Task: estimate the r²SCAN result for a Fe atom occupying a vanadium lattice site (Fe_{V}) in VNb₄C₂N₃ (No. 156) (1/4 substitution).
Answer: lattice constant a 2.952 Å, lattice constant c 14.08 Å, mean distance from the doped site to its 6 nearest neighbours 2.147 Å and change in volume per atom -0.494 %

Q: What does CAM-B3LYP give for a Zr atom occupying a Li lattice site (ZrLi) (site 2 of 2) in hexagonal LiO (No. 194) (1/16 substitution)?
A: The calculated gap between filled and empty levels is 4.770 eV, the net spin moment of the cell is 3 μB and the largest spin moment on one atom is 0.439 μB.

Task: estimate the HSE06 result for Pd2MgAl (P4/mmm).
Answer: density of states within about 0.4 eV of the Fermi level 0.302 states/eV per atom

Task: estimate the r²SCAN+SOC result for Hf substituting for Zr (3-fold site) in Zr3GeN2 (P63/mmc) (1 in 18) (remark: doubtful: it includes the strain energy of another functional's geometry).
Answer: substitution energy 0.2 eV

Q: What does WC give for a Ge atom occupying a N lattice site (GeN) in La₄N₂Se₃ (No. 15) (dopant: Ge, 25%)?
A: The calculated widest gap near the Fermi level is 0.646 eV and the calculated gap between filled and empty levels is 0.000 eV.

Task: estimate the PBEsol result for a (0 0 1) slab of PdRb₂N₂O₄Cl₂ (No. 64) (11.6 Å thick layer).
Answer: surface energy 0.1 J/m²

Task: estimate the r²SCAN result for BeP₂ (No. 15).
Answer: formation energy -0.4 eV per atom

Task: estimate the r²SCAN result for the (010) surface of MgTiAu4 (Cmmm) (12.9 Å film).
Answer: surface energy 1.6 J/m²

Q: What does LAK give for Sc2SbAsO8 (P-1)?
A: The energy of mixing from ScSbO4 and ScAsO4 in the P21/c structure is 7.758 meV/atom.

Task: estimate the optB88-vdW result for a (1 1 0) slab of SnCuRhTi (No. 216) (4.4 Å thick layer).
Answer: work function 4.5 eV

Q: What does LAK give for a neutral native Cl interstitial (Clᵢ) in LiCsTeCl₆ (No. 149) (supercell size: 27 atoms, reference: pure elements) (remark: doubtful: it includes the strain energy of another functional's geometry)?
A: The formation energy is 0.6 eV.

Q: What does r²SCAN+SOC give for a (1 1 0) slab of Ru₃Nb₂Y (No. 123) (8.9 Å thick layer)?
A: The density of states within about 0.2 eV of the Fermi level is 0.723 states/eV per atom.

Q: What does PBEsol give for a neutral N vacancy (VN) (site 1 of 4) in AlW₂NbN₄ (No. 6) (supercell size: 32 atoms) (remark: doubtful: the average over energy may be far from the value at the Fermi level itself, and can even change the other way)?
A: The density of states within about 0.4 eV of the Fermi level is 0.448 states/eV per atom.

Q: What does r²SCAN give for Hg₂CdMgSe₄ (No. 99)?
A: The lattice constant a is 3.966 Å, the lattice constant c is 11.72 Å, the density is 7.689 g/cm³, the mean distance to the nearest neighbour is 2.791 Å and the mean distance from Se to its 6 nearest neighbours is 2.847 Å.

Experimentally, NaBH4 (P42/nmc) has a = 4.332 Å (low-temperature tetragonal, below 190 K, X-ray diffraction). Experimentally, NaBH4 (cubic, Fm-3m) has a density of 1.074 g/cm³ (293 K).
Q: What does HSE06 give for NaBH₄ (No. 137)?
A: The lattice constant a is 4.326 Å, the lattice constant c is 5.836 Å, the density is 1.151 g/cm³, the mean distance to the nearest neighbour is 1.423 Å and the shortest distance between two atoms is 1.221 Å.

Q: What does r²SCAN+rVV10 give for a (0 0 1) slab of NiCo₅Mn₆ (No. 71) (6.0 Å thick layer)?
A: The calculated band gap is 0.0 eV.

Task: estimate the r²SCAN+SOC result for a Pd atom occupying a Pt lattice site (PdPt) (site 2 of 2) in D0a Pt₃Nb (1/24 substitution).
Answer: density of states within about 0.4 eV of the Fermi level 0.558 states/eV per atom

Task: estimate the HSE06 result for a neutral vanadium vacancy (Vac_{V}) (site 1 of 4) in PtV₁₅ (No. 221) (supercell size: 32 atoms).
Answer: density of states within about 0.4 eV of the Fermi level 0.832 states/eV per atom

Task: estimate the HSE06 result for a (0 0 1) slab of In₂IrSr (No. 63) (16.1 Å thick layer).
Answer: density of states within about 0.2 eV of the Fermi level 0.407 states/eV per atom

Q: What does PBEsol give for a (112̄0) slab of ZnGdPO (No. 166) (9.7 Å thick layer)?
A: The largest spin moment on one atom is 6.834 μB.

Q: What does r²SCAN+rVV10 give for a (0 0 1) slab of Ni₂RhNb (No. 59) (13.8 Å thick layer)?
A: The work function is 4.7 eV.

Task: estimate the PBEsol result for a Cd atom occupying a Bi lattice site (CdBi) in eulytite (Bi₄Si₃O₁₂) (1/8 substitution) (remark: doubtful: the moment doesn't fit the electron count, so bands are partly filled on this k-mesh).
Answer: net spin moment of the cell 0.835 μB and largest spin moment on one atom 0.045 μB

Task: estimate the HSEsol result for Pb₃Zr₅P (No. 193).
Answer: density of states within about 0.4 eV of the Fermi level 0.432 states/eV per atom

Q: What does PBEsol give for a neutral Sc vacancy (site 2 of 3) in Sc4InBiO (P21/m) (28-atom cell) (remark: doubtful: it relaxed to a cell whose proportions differ from the given one's by over 8%)?
A: The density of states within about 0.4 eV of the Fermi level is 0.731 states/eV per atom.